Simulation summary

With PBEsol, we obtain for Pd₄Co in #87 (antiferromagnetic order between adjacent (001) planes) a theoretical density of 11.59 g/cm³ and a mean NN distance of 2.678 Å.
Calculations on Cu₂CaCs₂S₄ in #12 with r²SCAN yield a theoretical density of 4.025 g/cm³, a mean NN distance of 2.604 Å, a unit-cell parameter a of 15.32 Å, a lattice parameter b of 4.004 Å, a c of 7.972 Å and a β (conventional cell) of 108.7 degrees.
With r²SCAN, we obtain for In₂B₃As₃Sb₂ in #44 a theoretical density of 5.800 g/cm³, a mean NN distance of 2.231 Å, a unit-cell parameter a of 3.397 Å, a lattice parameter b of 3.881 Å, a c of 31.72 Å and a mean distance d_avg of the 4 nearest atoms from the In site of 2.842 Å.
In experiments on PbNb2O6 (phase not stated), the density is 6.6 g/cm³ (298 K). Calculations on PbNb₂O₆ in #15 with r²SCAN yield a theoretical density of 6.830 g/cm³, a mean NN distance of 1.922 Å, a unit-cell parameter a of 17.16 Å, a lattice parameter b of 4.924 Å, a c of 5.628 Å and a β (conventional cell) of 90.82 degrees.
Calculations on AgHf₂As₄ in #115 with r²SCAN yield a theoretical density of 9.266 g/cm³, a mean NN distance of 2.684 Å, a unit-cell parameter a of 3.711 Å, a c of 9.948 Å and a mean distance d_avg of the 4 nearest atoms from the Ag site of 2.647 Å.
With r²SCAN, we obtain for Hf5Si2N3 in R-3m a theoretical density of 11.68 g/cm³, a mean NN distance of 2.353 Å, a unit-cell parameter a of 3.183 Å, a c of 48.14 Å and a mean distance d_avg of the 12 nearest atoms from the Si site of 2.968 Å.
With r²SCAN, we obtain for K3MoO4 in I-43m a theoretical density of 3.156 g/cm³, a mean NN distance of 2.169 Å, a unit-cell parameter a of 6.632 Å and an average distance from the O site to its first coordination shell of 1.846 Å.
With r²SCAN, we obtain for Zn3GeS2Se2 in Cmmm a theoretical density of 5.568 g/cm³, a mean NN distance of 2.597 Å, a unit-cell parameter a of 7.474 Å, a lattice parameter b of 10.44 Å, a c of 3.751 Å and a mean distance d_avg of the 6 nearest atoms from the Zn site of 2.619 Å.
Calculations on TaY₂P₃O in #71 with r²SCAN yield a theoretical density of 5.605 g/cm³, a mean NN distance of 2.405 Å, a unit-cell parameter a of 3.899 Å, a lattice parameter b of 4.748 Å, a c of 14.97 Å and a mean distance d_avg of the 2 nearest atoms from the P site of 2.552 Å.
With r²SCAN, we obtain for InCuAg in #139 a theoretical density of 8.806 g/cm³, a mean NN distance of 2.725 Å, a unit-cell parameter a of 4.048 Å, a c of 13.18 Å and a mean distance d_avg of the 9 nearest atoms from the In site of 2.860 Å.
Calculations on Co₂WTa in #11 with r²SCAN yield a theoretical density of 14.83 g/cm³, a mean NN distance of 2.488 Å, a unit-cell parameter a of 4.891 Å, a lattice parameter b of 4.182 Å, a c of 5.516 Å and a β (conventional cell) of 106.7 degrees.
With r²SCAN, we obtain for C₆GeSi₅ in #156 a theoretical density of 3.595 g/cm³, a mean NN distance of 1.854 Å, a unit-cell parameter a of 3.034 Å, a c of 16.52 Å and a mean distance d_avg of the 4 nearest atoms from the C site of 1.827 Å.
Calculations on Bi₄AgNi in #123 with r²SCAN yield a theoretical density of 10.39 g/cm³, a mean NN distance of 2.914 Å, a unit-cell parameter a of 4.787 Å, a c of 6.992 Å and a mean distance d_avg of the 9 nearest atoms from the Bi site of 3.182 Å.
Calculations on AlMoNb₂ in #123 with r²SCAN yield a theoretical density of 7.613 g/cm³ and a mean NN distance of 2.793 Å.
Calculations on AuLi₃I₄ in #38 with HSE06 yield a theoretical density of 4.553 g/cm³, a mean NN distance of 2.770 Å, a unit-cell parameter a of 4.581 Å, a lattice parameter b of 9.066 Å, a c of 12.74 Å and a mean distance d_avg of the 4 nearest atoms from the Au site of 2.813 Å.
Calculations on rhombohedral double perovskite MnLa₂NiO₆ with PBEsol yield a theoretical density of 7.191 g/cm³, a mean NN distance of 2.010 Å, a unit-cell parameter a of 5.466 Å, a c of 13.05 Å and a mean distance d_avg of the 6 nearest atoms from the Ni site of 1.987 Å.